DFT results

| compound | symmetry | functional | Fe RMS displacement per axis at 298 K [Å] | H RMS displacement per axis at 298 K [Å] | P RMS displacement per axis at 298 K [Å] | O RMS displacement per axis at 298 K [Å] |
|---|---|---|---|---|---|---|
| Fe2(HPO3)3 | P63/m | r²SCAN+U | 0.104 | 0.174 | 0.098 | 0.125 |